Simulation summary

| Compound | Symmetry | Theory | Result |
|---|---|---|---|
| rhombohedral Rb2YIO6 | R-3m, rhombohedral | r²SCAN | conduction-band effective mass parallel to the ab plane 1.4 mₑ; electron effective mass along the c axis 0.76 mₑ |
| Mg2RhAl4Ge2 | I4/mmm | r²SCAN | 4d orbital population per Rh atom (occupied states) 8.6; occupied Rh 4d band center relative to the Fermi level -3.83 eV; 3p orbital population per Al atom (occupied states) 2.1; occupied Al 3p band center relative to the Fermi level -4.64 eV; 4s orbital population per Ge atom (occupied states) 1.5; occupied Ge 4s band center relative to the Fermi level -8.95 eV |